First-principles data

| Crystal | Symmetry | Theory | Result | expt. |
|---|---|---|---|---|
| monoclinic Na$_{2}$CoTcO$_{4}$ | P2/m | r2SCAN+U | mass density 5.08 g/cm^3; energy above the lowest-energy combination of other phases -3 meV atom⁻¹ | - |
| orthorhombic LuPaIr$_{2}$ | Amm2 | r2SCAN | mass density 16.04 g/cm^3; energy above the lowest-energy combination of other phases 17 meV atom⁻¹; atomization energy per atom 7.23 eV/atom; DOS at the Fermi level 0.81 per eV per atom | - |
| rhombohedral MgNiO$_{2}$ | R$\bar{3}$m | r2SCAN | mass density 5.21 g/cm^3; energy above the lowest-energy combination of other phases 16 meV atom⁻¹; atomization energy per atom 5.08 eV/atom | - |
| UCu2Sn | P63/mmc | PBE | mass density 10.59 g/cm^3; energy above the lowest-energy combination of other phases 31 meV atom⁻¹; atomization energy per atom 4.14 eV/atom; DOS at the Fermi level 1.51 per eV per atom | density = 10.72 g/cm³ (hexagonal) |